Calculated properties

Formula & Space group & Theory & Formation energy per atom [eV per atom] & observed \\
\hline
calcium cyanamide & R$\bar{3}$m & PET-MAD-S 1.6 (machine-learned potential) & -1.08 & formation enthalpy -0.9084 eV/atom (F5_1, 298 K) \\